According to MACE-MPA-0+D3(BJ) (machine-learned potential), a Rh_Ga center (6-fold site) in monoclinic Ga₂O₃ (1 out of 12) has a ΔE_sub of 3.5 eV.

According to WC, a W_Zr center in AuNi₂Zr₂ in P4/mbm (1 out of 12) (remark: doubtful: it includes the strain energy of another functional's geometry) has a ΔE_sub of 2.1 eV.

According to r2SCAN, an Au_Mg center (site 1 of 3) in ZnMg₃O₄ in Cm (1 out of 12) has a ΔE_sub of 7.7 eV.

At the PBEsol level, a Bi_Sb center (next to 3 Ca, 1 Hf and 2 Zr) in ZrHfCa₂Sb₄ in P2/m (1 out of 16) shows a ΔE_sub of 0.5 eV.

At the HSE06 level, Si substituting for C (next to 3 Ti and 3 Zr) in Zr2Ti2VC5 in R-3m (1 in 20) shows a ΔE_sub of 3.2 eV.

At the r²SCAN+SOC level, a Li_Mg center (next to 6 Mg and 8 Zn) in Zn₄PtMg₅ in P4/mmm (1 out of 20) (remark: doubtful: it includes the strain energy of another functional's geometry) shows a ΔE_sub of -0.2 eV.

At the r2SCAN level, Cd substituting for In (site 2 of 4) in In4AlPSb4 in Cm (1 in 12) (remark: doubtful) shows a ΔE_sub of 0.5 eV.

At the LDA level, a Rh_In center in pyrochlore In₂Ge₂O₇ (1 out of 8) (remark: doubtful: it includes the strain energy of another functional's geometry) shows a ΔE_sub of 4.0 eV.

According to SG4, a Mo_Pt center in fluorite-type Al₂Pt in Fm-3m (1 out of 16) has a ΔE_sub of 4.3 eV.

At the TM level, a Fe_Cu center in delafossite CuScO₂ in R-3m (1 out of 7) (remark: doubtful: it includes the strain energy of another functional's geometry) shows a ΔE_sub of 0.7 eV.

At the LDA level, an In_Mg center in Au₂Mg₂Ca in I4/mmm (1 out of 10) (remark: doubtful: it includes the strain energy of another functional's geometry) shows a ΔE_sub of 0.2 eV.

At the r2SCAN level, a Zn_Cd center in CdMg₃Se₄ in P-43m (1 out of 8) shows a ΔE_sub of -0.1 eV.